Simulation summary

According to r²SCAN+rVV10, bis(cyclopentadienyl)dihydridomolybdenum adsorbed on a full inhibitor layer of bis(dimethylamino)dimethylsilane (bound by SiMe2(NMe2)2 + H* → SiC4H12N* + C2H7N; 2.1 per nm²) on amorphous SiO₂ surface bearing 4.1 OH groups per nm² (1.45 nm² cell) (remark: one patch of a glass that a learned potential made; the slab has a lower form) has a shortest distance from the molecule's C to an inhibitor's H of 2.49 Å, a height of the precursor's Mo above the undisturbed layer's top heavy atom of 1.0 Å and a net Bader charge of the adsorbed molecule of 0.00 e.

According to r²SCAN+rVV10, bis(ethylcyclopentadienyl)ruthenium adsorbed on a full inhibitor layer of ethanol (bound by EtOH + OH* → C2H5O* + H2O; 5.9 per nm²) on amorphous HfO2 with 6.7 OH per nm² (1.19 nm² cell) (remark: one patch of a glass that a learned potential made) has a shortest distance from the molecule's C to an inhibitor's H of 2.63 Å, a height of the precursor's Ru above the undisturbed layer's top heavy atom of 0.5 Å and a net Bader charge of the adsorbed molecule of 0.01 e.

According to r²SCAN+rVV10, bis(cyclopentadienyl)dimethylhafnium adsorbed on a full inhibitor layer of trimethoxy(propyl)silane (bound by Si(nPr)(OMe)3 → SiC5H13O2* + CH2O* + ½ H2; 2.0 per nm²) on bare W(110) (1.48 nm² cell) has a shortest distance from the molecule's C to an inhibitor's H of 2.62 Å, a height of the precursor's Hf above the undisturbed layer's top heavy atom of 0.8 Å and a net Bader charge of the adsorbed molecule of 0.01 e.

At the r²SCAN+rVV10 level, bis(ethylcyclopentadienyl)ruthenium adsorbed on a full inhibitor layer of butanethiol (bound by BuSH + OH* → C4H9S* + H2O; 5.7 per nm²) on wurtzite CoO(0001) with 5.7 bridging OH per nm² (a model of cobalt's native oxide) (1.40 nm² cell) shows a shortest distance from the molecule's C to an inhibitor's H of 2.65 Å, a height of the precursor's Ru above the undisturbed layer's top heavy atom of 3.6 Å and a net Bader charge of the adsorbed molecule of 0.01 e.

At the r²SCAN+rVV10 level, tricarbonyl(1,3-cyclohexadiene)ruthenium adsorbed on a full inhibitor layer of acetic acid (bound by AcOH → C2H3O2* + ½ H2; 7.6 per nm²), less one molecule per cell, on bare Ru(0001) (1.57 nm² cell) shows a shortest distance from the molecule's C to an inhibitor's H of 2.52 Å, a height of the precursor's Ru above the undisturbed layer's top heavy atom of 2.6 Å and a net Bader charge of the adsorbed molecule of -0.01 e.

According to r²SCAN+rVV10, tricarbonyl(trimethylenemethane)ruthenium adsorbed on a full inhibitor layer of pyridine (bound by pyridine → C5H4N* + H*; 3.8 per nm²) on bare C54-TiSi2(001) (1.57 nm² cell) (remark: the slab has a lower form) has a shortest distance from the molecule's C to an inhibitor's H of 2.61 Å, a height of the precursor's Ru above the undisturbed layer's top heavy atom of 1.9 Å and a net Bader charge of the adsorbed molecule of -0.03 e.

According to r²SCAN+rVV10, bis(cyclopentadienyl)ruthenium adsorbed on a full inhibitor layer of butanal (bound by butanal → C4H7O* + ½ H2; 5.6 per nm²), less one molecule per cell, on bare TiN(100) slab (1.78 nm² cell) has a shortest distance from the molecule's C to an inhibitor's H of 2.51 Å, a height of the precursor's Ru above the undisturbed layer's top heavy atom of 1.1 Å and a net Bader charge of the adsorbed molecule of 0.02 e.

At the r²SCAN+rVV10 level, tricarbonyl(cycloheptatriene)molybdenum adsorbed on a full inhibitor layer of acetylacetone (enol) (bound by Hacac + OH* → C5H7O2* + H2O; 3.6 per nm²) on amorphous Al₂O₃ surface bearing 7.2 OH groups per nm² (1.11 nm² cell) (remark: one patch of a glass that a learned potential made; the slab has a lower form) shows a shortest distance from the molecule's C to an inhibitor's H of 2.63 Å, a height of the precursor's Mo above the undisturbed layer's top heavy atom of 2.6 Å and a net Bader charge of the adsorbed molecule of -0.02 e.

According to r²SCAN+rVV10, bis(ethylcyclopentadienyl)ruthenium adsorbed on a full inhibitor layer of 1,2,4-triazole (bound by triazole + NH2* → C2H2N3* + NH3; 3.4 per nm²), less one molecule per cell, on amorphous Si₃N₄, surface groups: 4.3 NH₂/nm² + 4.3 NH/nm² (1.16 nm² cell) (remark: one patch of a glass that a learned potential made; the slab has a lower form) has a shortest distance from the molecule's C to an inhibitor's H of 2.46 Å, a height of the precursor's Ru above the undisturbed layer's top heavy atom of 0.8 Å and a net Bader charge of the adsorbed molecule of 0.01 e.

At the r²SCAN+rVV10 level, bis(ethylcyclopentadienyl)ruthenium adsorbed on a full inhibitor layer of butylphosphonic acid (bound by BuPO3H2 → PC4H10O3* + ½ H2; 5.4 per nm²) on bare Cu(111) (1.48 nm² cell) shows a shortest distance from the molecule's C to an inhibitor's H of 2.69 Å, a height of the precursor's Ru above the undisturbed layer's top heavy atom of 3.3 Å and a net Bader charge of the adsorbed molecule of 0.01 e.

At the r²SCAN+rVV10 level, bis(ethylcyclopentadienyl)ruthenium adsorbed on a full inhibitor layer of trimethoxy(propyl)silane (bound by Si(nPr)(OMe)3 + H* → SiC5H13O2* + CH4O; 2.3 per nm²) on hydroxylated monoclinic ZrO₂ (1̄11) surface with a bridging OH density of 4.5 nm⁻² (1.33 nm² cell) shows a shortest distance from the molecule's C to an inhibitor's H of 2.57 Å, a height of the precursor's Ru above the undisturbed layer's top heavy atom of 2.2 Å and a net Bader charge of the adsorbed molecule of 0.01 e.

According to r²SCAN+rVV10, bis(ethylcyclopentadienyl)ruthenium adsorbed on a full inhibitor layer of butanal (bound by butanal → C4H7O* + ½ H2; 5.9 per nm²) on clean Mo(110) (1.54 nm² cell) has a shortest distance from the molecule's C to an inhibitor's H of 2.61 Å, a height of the precursor's Ru above the undisturbed layer's top heavy atom of 3.2 Å and a net Bader charge of the adsorbed molecule of 0.00 e.